Experimentally, bulk LaSb2 (Cmce) has a band gap of 0 eV (a metal, no gap).
Task: estimate the r2SCAN meta-GGA result for the lanthanum diantimonide(010) surface in #14 (d_slab = 10.9 Å).
Answer: calculated band gap 0.0 eV

Task: estimate the r2SCAN meta-GGA result for intermetallic Nb4Pt5 in #139.
Answer: calculated band gap 0.0 eV